cation-codoped polar orthorhombic ZrO<sub>2</sub> containing Sc (6.25% of cation sites) and Nb (6.25% of cation sites), zero stress, single Zr<sub>28</sub>Sc<sub>2</sub>Nb<sub>2</sub>O<sub>64</sub> SQS cell, homogeneous polarization switching with polar and spacer layers interchanged by r²SCAN+rVV10 (remark: another path to the same state is lower) → volume per cation site (at the transition state) 36.07 Å³, calculated band gap (at the transition state) 4.04 eV
monoclinic P21/c HfO<sub>2</sub> with 6.25% cation-site Al doping and 1.56% of O sites vacant for charge compensation, Hf<sub>30</sub>Al<sub>2</sub>O<sub>63</sub> SQS supercell, one configuration, matched to the polar phase's (111) plane at +1% biaxial strain, own lowest-energy orientation by r²SCAN+rVV10 (remark: the monoclinic phase is strongly distorted) → volume per cation site 34.92 Å³, mean in-plane stress (positive if tensile) 4.7 GPa
Na/Ga co-substituted wurtzite ZnO with cation-site fractions of 8.33% Na and 8.33% Ga, zero stress, one Zn<sub>40</sub>Na<sub>4</sub>Ga<sub>4</sub>O<sub>48</sub> special quasirandom structure (SQS) by r²SCAN+rVV10 → volume per cation site 23.82 Å³, c/a ratio 1.604, mean internal parameter u 0.3821
antipolar orthorhombic HfO<sub>2</sub> (space group Pbca) in which lanthanum and titanium substitute for 12.5% and 6.25% of the cations, respectively, and 3.12% of the oxygen sites are left empty to compensate, zero stress, one Hf<sub>26</sub>La<sub>4</sub>Ti<sub>2</sub>O<sub>62</sub> special quasirandom structure (SQS) by r²SCAN+rVV10 → volume per cation site 34.16 Å³
wurtzite AlN with Ca on 4.17% of the cation sites and O on 4.17% of the anion sites, zero stress, one Al<sub>46</sub>Ca<sub>2</sub>N<sub>46</sub>O<sub>2</sub> special quasirandom structure (SQS) by r²SCAN+rVV10 → volume per cation site 21.16 Å³, c/a ratio 1.595, mean internal parameter u 0.3831
Hf<sub>0.5</sub>Zr<sub>0.5</sub>O<sub>2</sub>:(Y,F) in the polar Pca2₁ phase, 6.25% cation-site Y and 3.12% anion-site F, zero stress, single Hf<sub>15</sub>Zr<sub>15</sub>Y<sub>2</sub>O<sub>62</sub>F<sub>2</sub> SQS cell, homogeneous polarization switching with polar and spacer layers interchanged by r²SCAN+rVV10 → volume per cation site (at the transition state) 34.02 Å³, calculated band gap (at the transition state) 4.75 eV
polar orthorhombic Hf<sub>0.5</sub>Zr<sub>0.5</sub>O<sub>2</sub> whose cation sites are 12.5% La and 6.25% Ge, with 3.12% of the O sites vacant to compensate, zero stress, one Hf<sub>13</sub>Zr<sub>13</sub>La<sub>4</sub>Ge<sub>2</sub>O<sub>62</sub> special quasirandom structure (SQS) by r²SCAN+rVV10 → volume per cation site 34.87 Å³, mean polar displacement of the anions from their fluorite sites 0.227 Å
Ca/Zr co-substituted wurtzite GaN with cation-site fractions of 12.5% Ca and 12.5% Zr, zero stress, one Ga<sub>36</sub>Ca<sub>6</sub>Zr<sub>6</sub>N<sub>48</sub> special quasirandom structure (SQS) by r²SCAN+rVV10 → volume per cation site 24.99 Å³, c/a ratio 1.583, mean internal parameter u 0.3848
Na/Al co-substituted wurtzite ZnO with cation-site fractions of 16.7% Na and 16.7% Al, zero external stress, single Zn<sub>32</sub>Na<sub>8</sub>Al<sub>8</sub>O<sub>48</sub> SQS cell, lowest-lying free (unconstrained) switching path found, 48-f.u. cell by r²SCAN+rVV10 → volume per cation site (at the transition state) 23.82 Å³, c/a ratio (at the transition state) 1.572, calculated band gap (at the transition state) 1.08 eV
t-HfO<sub>2</sub> (space group P42/nmc) with 12.5% Si placed in adjacent cation planes in turn, the planes perpendicular to b of the polar phase, Hf<sub>28</sub>Si<sub>4</sub>O<sub>64</sub> periodic cell, no epitaxial constraint, relaxed lattice by r²SCAN+rVV10 → volume per cation site 32.01 Å³
polar orthorhombic (Pca21) Hf0.5Zr0.5O2, (111) film at +1% biaxial strain, one quasi-random Hf16Zr16O64 cell, uniform polarization reversal through the tetragonal structure by r²SCAN+rVV10 → volume per cation site (at the transition state) 33.76 Å³, calculated band gap (at the transition state) 4.84 eV
t-phase ZrO<sub>2</sub> (P42/nmc) with 12.5% Lu (cation-site basis) and 3.12% compensating O vacancies (O-site basis), zero stress, one Zr<sub>28</sub>Lu<sub>4</sub>O<sub>62</sub> special quasirandom structure (SQS) by r²SCAN+rVV10 → volume per cation site 33.60 Å³
Li/Hf co-substituted wurtzite GaN with cation-site fractions of 2.08% Li and 4.17% Hf, zero stress, one Ga<sub>45</sub>Hf<sub>2</sub>LiN<sub>48</sub> special quasirandom structure (SQS) by r²SCAN+rVV10 → volume per cation site 22.91 Å³, c/a ratio 1.622, mean internal parameter u 0.3778
vacancy-compensated In-doped Pca2₁ HfO<sub>2</sub>, In on 6.25% of cation sites and vacancies on 1.56% of O sites, (001) epitaxial film, 0% biaxial strain, alloy modeled by one Hf<sub>30</sub>In<sub>2</sub>O<sub>63</sub> SQS by r²SCAN+rVV10 → volume per cation site 33.29 Å³, mean polar displacement of the anions from their fluorite sites 0.268 Å, mean in-plane stress (positive if tensile) 0.0 GPa
Al-substituted Ga<sub>0.75</sub>Sc<sub>0.25</sub>N in the rocksalt structure (Al cation-site fraction 8.33%), zero stress, one Ga<sub>32</sub>Sc<sub>12</sub>Al<sub>4</sub>N<sub>48</sub> special quasirandom structure (SQS) by r²SCAN+rVV10 → volume per cation site 19.55 Å³
NaCl-type AlN with 8.33% Zn and 8.33% Zr substitution on the cation sublattice, zero stress, one Al<sub>40</sub>Zn<sub>4</sub>Zr<sub>4</sub>N<sub>48</sub> special quasirandom structure (SQS) by r²SCAN+rVV10 → volume per cation site 17.57 Å³
Be/Zr co-substituted wurtzite AlN with cation-site fractions of 8.33% Be and 8.33% Zr, zero stress, one Al<sub>40</sub>Be<sub>4</sub>Zr<sub>4</sub>N<sub>48</sub> special quasirandom structure (SQS) by r²SCAN+rVV10 → volume per cation site 21.08 Å³, c/a ratio 1.579, mean internal parameter u 0.3859
orthorhombic Pca2₁ HfO<sub>2</sub>, +3% biaxially strained (001) film, homogeneous polarization reversal, O ions traversing the metal planes, Pbcm path by r²SCAN+rVV10 → volume per cation site (at the transition state) 33.13 Å³, calculated band gap (at the transition state) 4.20 eV
polar orthorhombic (Pca21) HfO2 with Gd on 6.25% of the cation sites and compensating vacancies on 1.56% of the O sites, (111) film at 0% biaxial strain, one quasi-random Hf30Gd2O63 cell by r²SCAN+rVV10 → volume per cation site 33.58 Å³, mean polar displacement of the anions from their fluorite sites 0.273 Å, mean in-plane stress (positive if tensile) 0.2 GPa
Hf<sub>0.5</sub>Zr<sub>0.5</sub>O<sub>2</sub>:Ce (Pca2₁, Ce on 6.25% of cation sites), film orientation (111), -1% biaxial strain, single quasi-random Hf<sub>15</sub>Zr<sub>15</sub>Ce<sub>2</sub>O<sub>64</sub> supercell, lowest unconstrained path located for switching 32 formula units by r²SCAN+rVV10 → volume per cation site (at the transition state) 33.84 Å³, calculated band gap (at the transition state) 2.60 eV
antipolar orthorhombic Pbca HfO<sub>2</sub> with a tin cation fraction of 6.25%, zero stress, one Hf<sub>30</sub>Sn<sub>2</sub>O<sub>64</sub> special quasirandom structure (SQS) by r²SCAN+rVV10 → volume per cation site 32.86 Å³
layered hexagonal (held flat) Al0.67Sc0.33N with O on 12.5% of the anion sites and compensating vacancies on 4.17% of the cation sites, stress-free, one quasi-random Al30Sc16N42O6 cell by r²SCAN+rVV10 → volume per cation site 21.74 Å³, c/a ratio 1.246
monoclinic (P21/c) HfO2 with Ti on 12.5% of the cation sites, clamped to the polar phase's (111) plane at +2% biaxial strain, in its own lowest orientation, one quasi-random Hf28Ti4O64 cell by r²SCAN+rVV10 → volume per cation site 32.55 Å³, mean in-plane stress (positive if tensile) -2.5 GPa
vacancy-compensated Ga-doped Pca2₁ Hf<sub>0.5</sub>Zr<sub>0.5</sub>O<sub>2</sub>, Ga on 6.25% of cation sites and vacancies on 1.56% of O sites, Hf<sub>15</sub>Zr<sub>15</sub>Ga<sub>2</sub>O<sub>63</sub> SQS supercell, one configuration, matched to the polar phase's (111) plane at 0% biaxial strain, own lowest-energy orientation by r²SCAN+rVV10 → volume per cation site 33.32 Å³, mean in-plane stress (positive if tensile) -0.2 GPa
polar orthorhombic (Pca21) Hf0.5Zr0.5O2 with Ge on 6.25% of the cation sites, (001) film at +1% biaxial strain, one quasi-random Hf15Zr15Ge2O64 cell, lowest unconstrained path found for polarization reversal in 32 formula units by r²SCAN+rVV10 → volume per cation site (at the transition state) 34.18 Å³, calculated band gap (at the transition state) 4.46 eV
tetragonal (P42/nmc) ZrO2 with La on 12.5% of the cation sites and compensating vacancies on 3.12% of the O sites, with the dopants filling adjacent cation planes in turn, normal to the polar phase's a axis, Zr<sub>28</sub>La<sub>4</sub>O<sub>62</sub> periodic cell, no epitaxial constraint, relaxed lattice by r²SCAN+rVV10 (remark: the tetragonal cell is distorted, and is tetragonal only on average) → volume per cation site 34.94 Å³
Zn/Ti co-substituted wurtzite Al<sub>0.67</sub>Sc<sub>0.33</sub>N with cation-site fractions of 2.08% Zn and 2.08% Ti, zero stress, one Al<sub>30</sub>Sc<sub>16</sub>TiZnN<sub>48</sub> special quasirandom structure (SQS) by r²SCAN+rVV10 → volume per cation site 23.12 Å³, c/a ratio 1.525, mean internal parameter u 0.3963
vacancy-compensated Ga-doped Pca2₁ ZrO<sub>2</sub>, Ga on 6.25% of cation sites and vacancies on 1.56% of O sites, (111) epitaxial film, +2% biaxial strain, alloy modeled by one Zr<sub>30</sub>Ga<sub>2</sub>O<sub>63</sub> SQS by r²SCAN+rVV10 → volume per cation site 34.37 Å³, mean polar displacement of the anions from their fluorite sites 0.216 Å, mean in-plane stress (positive if tensile) 4.6 GPa
tetragonal Hf<sub>0.5</sub>Zr<sub>0.5</sub>O<sub>2</sub> (P42/nmc) whose cation sites are 6.25% Gd and 3.12% Ce and whose O sites are 1.56% vacant for charge compensation, zero stress, one Zr<sub>15</sub>Hf<sub>14</sub>Gd<sub>2</sub>CeO<sub>63</sub> special quasirandom structure (SQS) by r²SCAN+rVV10 → volume per cation site 33.81 Å³
polar orthorhombic (Pca21) ZrO2 with Cr on 6.25% of the cation sites and compensating vacancies on 1.56% of the O sites, stress-free, one quasi-random Zr30Cr2O63 cell, uniform polarization reversal with the polar and spacer layers swapping roles by r²SCAN+rVV10 → volume per cation site (at the transition state) 33.72 Å³, calculated band gap (at the transition state) 1.85 eV
layered hexagonal GaN doped with 4.17 cat% La, held flat, zero stress, one Ga<sub>46</sub>La<sub>2</sub>N<sub>48</sub> special quasirandom structure (SQS) by r²SCAN+rVV10 → volume per cation site 22.99 Å³, c/a ratio 1.426
vacancy-compensated ZB Ga<sub>0.75</sub>Sc<sub>0.25</sub>N (4.17% of cation sites and 4.17% of N sites vacant), zero stress, one Ga<sub>34</sub>Sc<sub>12</sub>N<sub>46</sub> special quasirandom structure (SQS) by r²SCAN+rVV10 → volume per cation site 24.27 Å³